First-principles data

An N atom (in C8H25N4Zr; bonded to 2 C and Zr; one of 3 alike) of reacted Zr(NMe2)4 (turned into C8H25N4Zr (with H from the slab, on O)) on amorphous Al2O3 surface at a coverage of 7.2 OH per nm² (0.45 nm⁻² coverage) was studied in r²SCAN+rVV10 (remark: one small patch, and a learned potential made the glass; the surface is metastable, as it has a lower form; other products may be lower), where its bond length N-C equals 1.45 Å, its bond length N-Zr equals 2.06 Å and its height above the adsorbate-free surface's top heavy atom equals 2.0 Å.

the reaction of Ti(CH3)Cl3 with SiHCl3 to form Ti(SiCl3)Cl3 and CH4 in the gas phase was studied in ωB97M-V//ωB97X-D3(BJ) (remark: not checked against measurements), where its reaction enthalpy at 298 K equals -1.7 kJ/mol, its Gibbs energy of reaction at 100 °C and 1 bar equals 11.2 kJ/mol, its Gibbs energy of reaction at 200 °C and 1 bar equals 16.6 kJ/mol, its Gibbs energy of reaction at 300 °C and 1 bar equals 22.5 kJ/mol and its Gibbs energy of reaction at 400 °C and 1 bar equals 28.7 kJ/mol.

Within r²SCAN+rVV10, wurtzite GaN co-doped with Sr (12.5% of cation sites) and Ge (12.5% of cation sites) (0 GPa, one Ga36Sr6Ge6N48 quasirandom supercell, lowest of the unconstrained ferroelectric switching paths found, 48 formula units) (remark: not checked against measurements) is found to have a switching barrier of 93.6 meV per formula unit.

the gas-phase ligand exchange Co(acac)2 + Si2H6 → CoH(acac) + CH3C(O)CHC(CH3)OSiH2SiH3 (acac: acetylacetonate) was studied in transition-state theory with Eckart tunneling on r²SCAN-D4//ωB97X-D3(BJ) (remark: not checked against measurements), where its log10 of the rate constant in cm³ molecule⁻¹ s⁻¹ (100 °C, high-pressure limit) equals -30.4, its log10 of the rate constant in cm³ molecule⁻¹ s⁻¹ (200 °C, high-pressure limit) equals -25.5, its log10 of the rate constant in cm³ molecule⁻¹ s⁻¹ (300 °C, high-pressure limit) equals -22.3 and its log10 of the rate constant in cm³ molecule⁻¹ s⁻¹ (400 °C, high-pressure limit) equals -20.4.